compound & case & functional & remark & initial-state ΔBE(O 1s) vs. the O mean in the defect-free film [eV] & ΔE$_{B}$(O 1s, initial state) with respect to the same site in the defect-free cell [eV] \\
\hline
amorphous InGaZnO4 (cooled at 270 K/ps) & O atom (bonded to 1 In and 2 Ga; 2.45 Å from the defect) at an O vacancy holding two H (charge 0; as two H on metals; the missing O was bonded to 2 In and 2 Ga; nearest metals Ga at 1.8 Å, In at 2.1 Å, Ga at 2.4 Å, In at 2.5 Å and In at 3.6 Å) & DFT (r2SCAN) & not checked against measurements; a learned potential made the glass; with the core hole its sign may differ & 0.08 & -0.31 \\